Computed values

| crystal | space group | system | method | remark | result |
|---|---|---|---|---|---|
| GaAs | - | P_Ga defect, charge state +2 | r2SCAN | - | diagonal element of the isotropic on-site force-constant matrix of P 10.9 eV/Å² |
| zinc blende Ge0.5Si0.5 | - | P_i defect, ordered model, q = +1 | r2SCAN | rough, as an atom is too loosely held to be harmonic | on-site spring constant k_min of phosphorus in the most compliant direction 5.2 eV/Å²; on-site force constant of P along the intermediate principal axis 7.3 eV/Å²; on-site force constant of P along the stiffest direction 7.3 eV/Å² |
| GaSb | - | P_Ga defect, uncharged | HSE06 | rough, as its electronic state depends on the k-points; the force constants are rough | on-site spring constant k_min of phosphorus in the most compliant direction 6.5 eV/Å²; on-site force constant of P along the intermediate principal axis 6.5 eV/Å²; on-site force constant of P along the stiffest direction 7.7 eV/Å² |
| alpha-Al2O3 | #167 | P_i defect, charge state +3 | PBEsol | - | on-site spring constant k_min of phosphorus in the most compliant direction 43.0 eV/Å²; on-site force constant of P along the intermediate principal axis 43.6 eV/Å²; on-site force constant of P along the stiffest direction 43.6 eV/Å² |
| GaN | - | P_Ga defect, charge state +2 | PBEsol | - | on-site spring constant k_min of phosphorus in the most compliant direction 34.6 eV/Å²; on-site force constant of P along the intermediate principal axis 35.7 eV/Å²; on-site force constant of P along the stiffest direction 35.7 eV/Å² |
| zinc blende BAs | - | P_B defect, uncharged | HSE06 | rough, as its electronic state depends on the k-points; the force constants are rough | on-site spring constant k_min of phosphorus in the most compliant direction 13.6 eV/Å²; on-site force constant of P along the intermediate principal axis 13.6 eV/Å²; on-site force constant of P along the stiffest direction 15.0 eV/Å² |
| AlN | - | P_i defect, charge state -1 | HSE06 | - | on-site spring constant k_min of phosphorus in the most compliant direction 5.6 eV/Å²; on-site force constant of P along the intermediate principal axis 30.6 eV/Å²; on-site force constant of P along the stiffest direction 37.9 eV/Å² |
| MgO | - | P_Mg defect, charge state +1 | r2SCAN | - | on-site spring constant k_min of phosphorus in the most compliant direction 21.5 eV/Å²; on-site force constant of P along the intermediate principal axis 21.5 eV/Å²; on-site force constant of P along the stiffest direction 24.0 eV/Å² |